First-principles data

r²SCAN gives SrLa2PtO6 (P2_1/c, #14) a first-neighbor distance r(Pt–O) of 2.02 Å, a first-neighbor distance r(Sr–O) of 2.37 Å and a first-neighbor distance r(La–O) of 2.39 Å. r2SCAN+rVV10 gives AsTeS3 (P21/c) a computed minimum direct band gap with spin-orbit coupling of 0.22 eV. r2SCAN+U shifted to the HSE06 gap gives Mn2Ti3W(PO4)6 (R3) a static refractive index n(0) of 1.92, a clamped-ion dielectric permittivity ε(∞) of 3.69, a n(589 nm) of 1.77, an optical birefringence (λ → ∞) of 0.192, an optical birefringence at 589 nm of 0.246 and a direct absorption edge (α = 1 μm⁻¹) of 1.11 eV. r2SCAN+SOC gives Ba7H12Br2 (P-6, #174) a valence-band spin splitting of 0.00 meV and a spin splitting of the conduction band of 0.00 meV. r²SCAN predicts that CuAgSb (F-43m) has a spectral reflectance R(λ) at 450 nm of 53 %, a spectral reflectance R(λ) at 550 nm of 25 %, a spectral reflectance R(λ) at 633 nm of 41 % and a spectral reflectance R(λ) at 650 nm of 58 %. r2SCAN+rVV10 gives La2SeS2 (Cmc2_1, #36) a K0 of 72 GPa. r²SCAN gives IrPd2Bi4 (C2/m, #12) a real part ε1 of the complex permittivity for 633 nm light of -9.4 and an absorptive part ε2 of the complex permittivity for 633 nm light of 23. r2SCAN+rVV10 shifted to the HSE06 gap gives NaLi2AcBi2 (P-3m1, #164) a computed absorption onset relative to the band gap of 0.71 eV, a direct absorption edge (α = 10 μm⁻¹) of 1.65 eV, an α_direct at λ = 589 nm of 35 per μm and an ideal solar cell efficiency for a 0.5 μm thick absorber with direct absorption only of 11.9 %. r2SCAN+rVV10 gives CsTaBr6 (F-43m) a conduction-band effective mass of 1.60 m0. r²SCAN gives Sc5Sn3S (P6_3/mcm, #193) a density of states at the Fermi level of 0.55 per eV per atom. r²SCAN predicts that Ba3Cu2O6 (I4/mmm, #139) has a plasma frequency ωp of 1.22 eV, a r.m.s. Fermi speed of 2.16 ×10⁵ m/s, a product of electrical resistivity ρ and carrier mean free path λ of 73.4 ×10⁻¹⁶ Ω m², a smallest intraband plasma frequency of 0.44 eV, a maximum plasma frequency of 1.46 eV and a best-axis ρλ of 51.7 ×10⁻¹⁶ Ω m². r²SCAN gives Y2Pt4In3Si (P-4m2, #115) a density of states at the Fermi level of 0.32 per eV per atom.